Simulation summary

1. rhombohedral La₈SbP₃Te₄ (R-3m), substitutional selenium on the phosphorus site (Se_P), 1 in 6: DFT-r2SCAN lattice constant a 8.898 angstrom, c-axis lattice parameter 22.38 angstrom, mean dopant–neighbour distance over the 6 closest atoms 3.103 angstrom, relative variation of the volume per atom 0.202 %